Relaxed structures from a DFT study of WO adsorbed on Si-terminated tetragonal WSi2(112) precovered with 12.1 O per nm²

They can include metastable forms and reference structures, such as a clean host or a free molecule. Learned potentials proposed many of the starting structures, and made any amorphous part.

A slab (O16Si60W25), relaxed in rev-vdW-DF2 with the first 48 atoms held:
101
Lattice="12.8777 0 0 -3.2607 9.6582 0 0 0 25" pbc="T T F"
Si 3.079 3.092 6
Si 9.518 3.092 6
Si -0.154 6.311 6
Si 6.285 6.311 6
Si 3.051 9.531 6
Si 9.49 9.531 6
Si 5.51 2.3 6.67
Si 11.949 2.3 6.67
Si 2.276 5.519 6.67
Si 8.715 5.519 6.67
Si -0.957 8.739 6.67
Si 5.482 8.739 6.67
W 1.479 1.485 7.322
W 7.918 1.485 7.322
W 4.685 4.705 7.322
W 11.124 4.705 7.322
W 1.451 7.924 7.322
W 7.89 7.924 7.322
Si 3.887 0.671 7.973
Si 10.326 0.671 7.973
Si 0.654 3.89 7.973
Si 7.093 3.89 7.973
Si 3.86 7.109 7.973
Si 10.299 7.109 7.973
Si 3.085 3.098 8.643
Si 9.524 3.098 8.643
Si -0.148 6.317 8.643
Si 6.29 6.317 8.643
Si 3.057 9.537 8.643
Si 9.496 9.537 8.643
W 5.493 2.283 9.294
W 11.932 2.283 9.294
W 2.26 5.503 9.294
W 8.699 5.503 9.294
W -0.973 8.722 9.294
W 5.465 8.722 9.294
Si 1.462 1.468 9.946
Si 7.901 1.468 9.946
Si 4.668 4.688 9.946
Si 11.107 4.688 9.946
Si 1.435 7.907 9.946
Si 7.874 7.907 9.946
Si 3.893 0.676 10.616
Si 10.332 0.676 10.616
Si 0.66 3.896 10.616
Si 7.099 3.896 10.616
Si 3.866 7.115 10.616
Si 10.304 7.115 10.616
W 3.075 3.056 11.243
W 9.507 3.086 11.18
W -0.141 6.327 11.207
W 6.284 6.309 11.228
W 3.043 9.528 11.187
W 9.492 9.55 11.261
Si 5.492 2.328 12.005
Si 11.818 2.288 12.042
Si 8.696 5.529 12.023
Si -0.894 8.743 11.99
Si 2.188 5.426 12.099
Si 5.419 8.705 12.056
Si 8.007 1.506 12.539
Si 11.159 4.758 12.506
Si 1.601 7.951 12.537
Si 4.774 4.696 12.575
Si 7.99 7.918 12.58
Si 1.471 1.63 12.684
W 10.413 7.117 13.138
W 10.278 0.641 13.213
W 7.151 3.852 13.152
W 3.929 7.032 13.179
W 4.02 0.705 13.251
W 0.475 3.908 13.284
Si -3.12 9.407 13.796
O 5.797 0.476 14.539
O 8.976 3.922 14.524
O -0.599 6.925 14.597
O 11.945 0.671 14.74
Si 11.978 2.387 14.759
Si 6.78 5.632 14.755
W 2.213 0.592 14.928
Si 9.54 5.524 14.949
O 5.576 6.756 14.949
Si 6.5 2.037 14.97
Si 9.334 2.304 14.966
O 2.817 6.451 14.954
Si 0.332 8.288 14.955
Si 5.078 8.373 15.04
O 6.295 9.392 14.985
Si 1.993 4.964 15.1
Si 2.669 8.29 15.054
Si -0.516 5.319 15.2
Si 3.768 2.527 15.598
O 3.267 4.069 15.665
O 8.092 6.042 15.676
O 7.946 1.877 15.799
O 10.728 2.567 15.861
O 10.859 5.274 15.943
O 5.321 2.475 16.087
O 0.79 5.356 16.245
O 3.906 8.55 16.194
O 2.653 1.625 16.466

A slab (O16Si60W25), relaxed in rev-vdW-DF2 with the first 48 atoms held:
101
Lattice="12.8777 0 0 -3.2607 9.6582 0 0 0 25" pbc="T T F"
Si 3.079 3.092 6
Si 9.518 3.092 6
Si -0.154 6.311 6
Si 6.285 6.311 6
Si 3.051 9.531 6
Si 9.49 9.531 6
Si 5.51 2.3 6.67
Si 11.949 2.3 6.67
Si 2.276 5.519 6.67
Si 8.715 5.519 6.67
Si -0.957 8.739 6.67
Si 5.482 8.739 6.67
W 1.479 1.485 7.322
W 7.918 1.485 7.322
W 4.685 4.705 7.322
W 11.124 4.705 7.322
W 1.451 7.924 7.322
W 7.89 7.924 7.322
Si 3.887 0.671 7.973
Si 10.326 0.671 7.973
Si 0.654 3.89 7.973
Si 7.093 3.89 7.973
Si 3.86 7.109 7.973
Si 10.299 7.109 7.973
Si 3.085 3.098 8.643
Si 9.524 3.098 8.643
Si -0.148 6.317 8.643
Si 6.29 6.317 8.643
Si 3.057 9.537 8.643
Si 9.496 9.537 8.643
W 5.493 2.283 9.294
W 11.932 2.283 9.294
W 2.26 5.503 9.294
W 8.699 5.503 9.294
W -0.973 8.722 9.294
W 5.465 8.722 9.294
Si 1.462 1.468 9.946
Si 7.901 1.468 9.946
Si 4.668 4.688 9.946
Si 11.107 4.688 9.946
Si 1.435 7.907 9.946
Si 7.874 7.907 9.946
Si 3.893 0.676 10.616
Si 10.332 0.676 10.616
Si 0.66 3.896 10.616
Si 7.099 3.896 10.616
Si 3.866 7.115 10.616
Si 10.304 7.115 10.616
W 3.076 3.071 11.241
W 9.508 3.088 11.188
W -0.145 6.32 11.204
W 6.293 6.323 11.238
W 3.041 9.53 11.193
W 9.48 9.525 11.324
Si 11.811 2.291 12.007
Si 5.481 2.351 12.011
Si 8.756 5.471 12.043
Si -0.879 8.747 11.974
Si 5.386 8.68 12.027
Si 2.173 5.441 12.068
Si 7.971 1.548 12.523
Si 11.186 4.752 12.523
Si 8.024 7.762 12.526
Si 1.462 1.635 12.576
Si 4.801 4.713 12.568
Si 1.577 7.964 12.559
W -2.368 7.105 13.14
W 10.235 0.61 13.235
W 3.983 0.716 13.233
W 0.505 3.867 13.247
W 7.147 3.883 13.182
W 3.824 7.038 13.217
Si 9.356 9.43 13.931
O 7.878 8.458 14.168
O 5.879 0.621 14.456
O 9.055 3.874 14.517
Si 11.992 2.188 14.602
O -0.576 6.861 14.607
Si 5.432 8.691 14.668
W 1.982 0.522 14.778
Si 6.841 5.751 14.754
O 3.04 6.152 14.815
Si 9.61 5.466 14.948
O 5.774 7.022 14.88
Si 0.215 8.298 14.887
Si 6.517 2.186 15.031
Si 9.39 2.248 14.998
Si 2.949 8.679 14.984
Si 2.052 4.853 15.1
Si -0.45 5.227 15.19
Si 3.713 2.33 15.563
O 8.185 6.019 15.687
O 7.967 1.971 15.845
O 10.846 2.415 15.841
O 3.155 3.834 15.765
O 1.574 8.247 15.83
O 10.925 5.183 15.934
O 4.313 8.913 15.908
O 5.26 2.375 16.125
O 0.853 5.285 16.221
O 2.567 1.371 16.366

A slab (O16Si60W25), relaxed in rev-vdW-DF2 with the first 48 atoms held:
101
Lattice="12.8777 0 0 -3.2607 9.6582 0 0 0 25" pbc="T T F"
Si 3.079 3.092 6
Si 9.518 3.092 6
Si -0.154 6.311 6
Si 6.285 6.311 6
Si 3.051 9.531 6
Si 9.49 9.531 6
Si 5.51 2.3 6.67
Si 11.949 2.3 6.67
Si 2.276 5.519 6.67
Si 8.715 5.519 6.67
Si -0.957 8.739 6.67
Si 5.482 8.739 6.67
W 1.479 1.485 7.322
W 7.918 1.485 7.322
W 4.685 4.705 7.322
W 11.124 4.705 7.322
W 1.451 7.924 7.322
W 7.89 7.924 7.322
Si 3.887 0.671 7.973
Si 10.326 0.671 7.973
Si 0.654 3.89 7.973
Si 7.093 3.89 7.973
Si 3.86 7.109 7.973
Si 10.299 7.109 7.973
Si 3.085 3.098 8.643
Si 9.524 3.098 8.643
Si -0.148 6.317 8.643
Si 6.29 6.317 8.643
Si 3.057 9.537 8.643
Si 9.496 9.537 8.643
W 5.493 2.283 9.294
W 11.932 2.283 9.294
W 2.26 5.503 9.294
W 8.699 5.503 9.294
W -0.973 8.722 9.294
W 5.465 8.722 9.294
Si 1.462 1.468 9.946
Si 7.901 1.468 9.946
Si 4.668 4.688 9.946
Si 11.107 4.688 9.946
Si 1.435 7.907 9.946
Si 7.874 7.907 9.946
Si 3.893 0.676 10.616
Si 10.332 0.676 10.616
Si 0.66 3.896 10.616
Si 7.099 3.896 10.616
Si 3.866 7.115 10.616
Si 10.304 7.115 10.616
W 9.504 3.084 11.184
W -0.152 6.313 11.193
W 3.063 9.525 11.208
W 3.065 3.074 11.281
W 6.262 6.308 11.265
W 9.506 9.544 11.297
Si -0.892 8.712 11.942
Si 5.528 2.268 11.978
Si 11.824 2.33 11.978
Si 2.174 5.458 12.042
Si 8.702 5.517 12.027
Si 5.394 8.694 12.108
Si 1.556 1.442 12.545
Si 11.162 4.796 12.521
Si 1.586 7.968 12.533
Si 8.029 1.52 12.559
Si 4.676 4.755 12.562
Si 7.947 7.886 12.595
W 3.986 0.686 13.19
W 10.344 0.651 13.206
W 0.53 3.888 13.236
W 7.172 3.853 13.194
W 10.384 7.134 13.171
W 3.806 7.089 13.259
Si 12.699 0.004 13.837
Si 4.549 3.13 14.406
O 9.126 3.851 14.503
Si 12.018 2.305 14.581
O -0.62 7.077 14.603
O 5.944 0.612 14.668
O -2.714 8.524 14.728
W 2.202 2.409 14.8
Si 0.163 8.544 14.785
Si 6.993 5.659 14.891
O 3.177 6.093 14.918
Si 9.486 2.243 15.002
Si 9.69 5.428 14.958
O 6.463 9.433 15.016
Si 6.72 2.11 15.055
Si 2.071 4.892 15.089
Si -0.388 5.427 15.109
Si 5.318 8.309 15.104
Si 2.897 8.647 15.142
O 5.91 6.783 15.347
O 5.438 2.837 15.835
O 8.333 5.918 15.811
O 1.424 8.285 15.828
O 8.12 1.901 15.906
O 10.927 2.438 15.853
O 11.034 5.225 15.901
O 0.895 5.434 16.166
O 4.148 8.65 16.237
O 1.693 1.686 16.278

A slab (O15Si60W24), relaxed in rev-vdW-DF2 with the first 48 atoms held:
99
Lattice="12.8777 0 0 -3.2607 9.6582 0 0 0 25" pbc="T T F"
Si 3.079 3.092 6
Si 9.518 3.092 6
Si -0.154 6.311 6
Si 6.285 6.311 6
Si 3.051 9.531 6
Si 9.49 9.531 6
Si 5.51 2.3 6.67
Si 11.949 2.3 6.67
Si 2.276 5.519 6.67
Si 8.715 5.519 6.67
Si -0.957 8.739 6.67
Si 5.482 8.739 6.67
W 1.479 1.485 7.322
W 7.918 1.485 7.322
W 4.685 4.705 7.322
W 11.124 4.705 7.322
W 1.451 7.924 7.322
W 7.89 7.924 7.322
Si 3.887 0.671 7.973
Si 10.326 0.671 7.973
Si 0.654 3.89 7.973
Si 7.093 3.89 7.973
Si 3.86 7.109 7.973
Si 10.299 7.109 7.973
Si 3.085 3.098 8.643
Si 9.524 3.098 8.643
Si -0.148 6.317 8.643
Si 6.29 6.317 8.643
Si 3.057 9.537 8.643
Si 9.496 9.537 8.643
W 5.493 2.283 9.294
W 11.932 2.283 9.294
W 2.26 5.503 9.294
W 8.699 5.503 9.294
W -0.973 8.722 9.294
W 5.465 8.722 9.294
Si 1.462 1.468 9.946
Si 7.901 1.468 9.946
Si 4.668 4.688 9.946
Si 11.107 4.688 9.946
Si 1.435 7.907 9.946
Si 7.874 7.907 9.946
Si 3.893 0.676 10.616
Si 10.332 0.676 10.616
Si 0.66 3.896 10.616
Si 7.099 3.896 10.616
Si 3.866 7.115 10.616
Si 10.304 7.115 10.616
W 3.064 3.068 11.244
W 9.511 3.082 11.178
W -0.137 6.321 11.206
W 6.287 6.308 11.225
W 3.047 9.518 11.207
W 9.489 9.56 11.256
Si 5.486 2.308 12.03
Si 11.833 2.299 12.034
Si 8.696 5.526 12.007
Si -0.906 8.751 11.981
Si 2.196 5.441 12.085
Si 5.433 8.693 12.065
Si 8.046 1.483 12.539
Si 11.146 4.77 12.523
Si 1.621 7.928 12.531
Si 4.8 4.678 12.565
Si 8.004 7.915 12.577
Si 1.586 1.646 12.791
W 7.183 3.829 13.136
W 10.383 7.116 13.106
W 10.336 0.621 13.216
W 3.987 0.712 13.235
W 0.469 3.954 13.246
W 3.959 7 13.193
Si -3.014 9.386 13.789
O 9.011 3.906 14.511
O 5.834 0.444 14.556
O 12.115 0.695 14.744
Si 12.041 2.407 14.734
O -0.66 7.125 14.683
Si 6.803 5.592 14.75
Si 0.382 8.45 14.753
Si 6.562 1.983 14.934
Si 9.548 5.522 14.927
O 5.611 6.731 14.923
Si 9.391 2.295 14.962
O 2.889 6.337 14.988
Si 5.126 8.352 15.034
O 6.355 9.363 14.985
Si 3.897 2.518 15.058
Si 1.955 4.906 15.091
Si 2.706 8.209 15.103
Si -0.515 5.448 15.153
O 3.036 3.762 15.674
O 8.104 6.012 15.677
O 7.995 1.855 15.79
O 10.788 2.563 15.846
O 5.307 2.56 15.908
O 10.874 5.318 15.914
O 0.775 5.383 16.216
O 3.971 8.498 16.21
